| Crystal | Space group | Theory | Electron density of states mass [m_e] | Effective density of conduction states at 300 K [per cm³] | Distance to the next conduction band [eV] | Hole mass [m_e] | Hole density of states mass [m_e] | Effective density of valence states at 300 K [per cm³] |
|---|---|---|---|---|---|---|---|---|
| C₁₀H₁₆Cl₂N₄ | C2/c | r2SCAN+rVV10 | 8.6 | 6.3e+20 | 0.00 | 3.5 | 8.0 | 5.7e+20 |